DFT results

Tersoff (force field) predicts that Ge3Si7 [Cm] has a lowest zone-center optical phonon frequency (negative if imaginary) of 139.2 cm^-1.
SevenNet-l3i5 (machine-learned potential) gives SnCdZn2O4 [P1] a lowest zone-center optical phonon frequency (negative if imaginary) of 62.03 cm^-1.
SevenNet-0 (machine-learned potential) predicts that Th2BiPTe2 [P-4m2] has a lowest zone-center optical phonon frequency (negative if imaginary) of 30.34 cm^-1.
Stillinger-Weber (force field) gives Zn6STe5 [Cm] a lowest zone-center optical phonon frequency (negative if imaginary) of 59.95 cm^-1.
PET-MAD-S 1.6 (machine-learned potential) gives WGa3 [I4/mmm] a lowest zone-center optical phonon frequency (negative if imaginary) of 115.2 cm^-1.
SCAN predicts that AlSb [F-43m] (+1% biaxial strain in the (001) plane) has a lowest zone-center optical phonon frequency (negative if imaginary) of 314.9 cm^-1.
MACE-MPA-0 (machine-learned potential) predicts that Y3AlO6 [R3] has a lowest zone-center optical phonon frequency (negative if imaginary) of 149.9 cm^-1.
DFT-PBE gives ZrTaN2 [P-6m2] (-2.25% uniaxial strain along [11-20]) a lowest zone-center optical phonon frequency (negative if imaginary) of 133.3 cm^-1.
DFT-PBE predicts that Mg2ZnO3 [P-3m1] (+1% uniaxial strain along [0001]) has a lowest zone-center optical phonon frequency (negative if imaginary) of 126.0 cm^-1, a mean high-frequency relative permittivity of 3.754, a mean long-wavelength refractive index of 1.938 and an optical anisotropy Δn (n_e − n_o) of -0.013.
rev-vdW-DF2 predicts that carbon [R-3m] has a lowest zone-center optical phonon frequency (negative if imaginary) of 13.63 cm^-1.
DFT-PBEsol predicts that ScAlN2 [C2/m] (+1% biaxial strain in the (001) plane) has a lowest zone-center optical phonon frequency (negative if imaginary) of 196.0 cm^-1, a mean high-frequency relative permittivity of 8.172 and a mean long-wavelength refractive index of 2.859.
GFN1-xTB (tight binding) predicts that wurtzite indium(III) nitride [P63mc] (-1.5% uniaxial strain along [0001]) has a lowest zone-center optical phonon frequency (negative if imaginary) of 66.80 cm^-1.